DFT-HSE06 predicts that As on Si's site with added H near the interface of SiO2 on Si0.75Ge0.25(001) strained to Si (Si0.75Ge0.25 side of interface 1, d = 3.5 Å) (remark: one site in one model; this method missed its lab check) has an isotropic hyperfine coupling constant A_iso of the 75As nucleus with the most spin density, charge state +1 of 414.3 MHz.